{"compound": "tetragonal O4SiZr", "space_group": "I4_1/amd", "system": "defect pair of a phosphorus substitutional on silicon and a zirconium vacancy (P(Si)–V(Zr)), charge 0, spin 1/2, about C1 symmetry, nucleus: O with 1 Si at 1.63 Å and 2 Zr at 2.13 to 2.33 Å, 2.76 Å from the atom with the most spin", "method": "HSE06", "remark": "this charge is never the stable one", "a_iso(¹⁷O) [MHz]": -6.24, "anisotropic part b of the ¹⁷O hyperfine interaction (A∥ = a_iso + 2b) [MHz]": -5.57, "net unpaired spin inside the atomic Voronoi polyhedron [electrons]": 0.029, "s contribution to the site's PAW-sphere spin magnetisation [electrons]": 0.001, "net p-electron spin within the atom's projector augmented-wave sphere [electrons]": 0.027}
{"compound": "monoclinic HfO2", "space_group": "P21/c", "system": "S on O's site next to W on Hf's site, charge -1, spin 3/2, on the O site with 3 Hf at a mean 2.08 Å, about C1 symmetry, nucleus: O with 2 Hf at 1.99 to 2.11 Å and 1 W at 2.02 Å, 2.02 Å from the atom with the most spin", "method": "HSE06", "a_iso(¹⁷O) [MHz]": 0.31, "anisotropic part b of the ¹⁷O hyperfine interaction (A∥ = a_iso + 2b) [MHz]": 2.07, "¹⁷O CQ [MHz]": -1.52, "η_EFG": 0.53, "net unpaired spin inside the atomic Voronoi polyhedron [electrons]": 0.119, "net p-electron spin within the atom's projector augmented-wave sphere [electrons]": 0.026}